| Crystal | Case | Theory | Remark | Adsorption energy (negative values indicate binding) [eV] |
|---|---|---|---|---|
| (CH3)3CNH2 adsorbed on Ru(0001) precovered with 1.9 chd per nm² | 1.59 nm² cell, chd: 1,3-cyclohexadiene | optB88-vdW//rev-vdW-DF2 | the same calculation in rev-vdW-DF2 missed its lab check on clean surfaces | -1.25 |
| SiH3N(CH3)2 adsorbed on the mixed nickel/silicon-terminated (111) face of NiSi already covered with 2.6 PF3 species per square nanometer | cell cross-section 1.16 nm^2 | RPBE//rev-vdW-DF2 | the same calculation in rev-vdW-DF2 missed its lab check on clean surfaces; the layer rearranges into a higher form than its reference, and a lower one may exist; an adsorbed state may be short-lived | 0.41 |
| Al(CH3)2Cl adsorbed on Ti-precovered (17.9 nm⁻²) Al-terminated Al3Ti(110) | cell cross-section 1.4 nm^2 | r2SCAN+rVV10//rev-vdW-DF2 | the same calculation in rev-vdW-DF2 missed its lab check on clean surfaces; the program warned about an electronic state; an adsorbate has partly split; an adsorbed state may be short-lived; it may split as it lands | -4.17 |
| MoCl5 adsorbed on Si-precovered Mo(321) with 5.4 Si atoms per nm² | cell cross-section 1.11 nm^2 | rev-vdW-DF2 | this method missed its lab check on clean surfaces; an adsorbed state may be short-lived; it may split as it lands | -4.22 |